Computed values

Crystal  Symmetry  Case  Functional  Remark  Defect formation energy [eV]
orthorhombic TaCuGe  Pnma, no. 62  neutral Ta-on-Cu antisite defect, 24-atom supercell, referenced to the pure elements  DFT (LDA)  doubtful: it includes the strain energy of another functional's geometry  0.64
rhombohedral Sn2Ge3SiN8  R3m, no. 160  neutral vacant Sn site (4-fold site), 28-atom supercell, referenced to the pure elements  SCAN+rVV10  doubtful: it includes the strain energy of another functional's geometry  7.47
orthorhombic Sc4PtAu3  Pmmm, no. 47  neutral vacant Sc site (next to 4 Au and 4 Pt), 32-atom supercell, referenced to the pure elements  SevenNet-0 (machine-learned potential)  -  0.93
tetragonal Ti5In2Sb  I4/mmm, no. 139  neutral Sb-on-Ti antisite defect (next to 4 Sb and 8 Ti), 32-atom supercell, referenced to the pure elements  GAM  doubtful: it includes the strain energy of another functional's geometry  0.53
trigonal CoPdNiSi6  P3m1, no. 156  neutral Pd-on-Co antisite defect, 36-atom supercell, referenced to the pure elements  SevenNet-l3i5 (machine-learned potential)  -  1.29
AgNi2AsO6  R3  neutral As vacancy, 40-atom cell, from the pure elements  DFT-HSE06  doubtful  9.75
HfTa2Nb2C5  R-3m  neutral Hf vacancy, 40-atom cell, from the pure elements  DFT-PBEsol  -  7.02
ScAl4N5  I-4m2  neutral Al vacancy (site 1 of 2), 50-atom cell, from the pure elements  MACE-MPA-0 (machine-learned potential)  -  7.53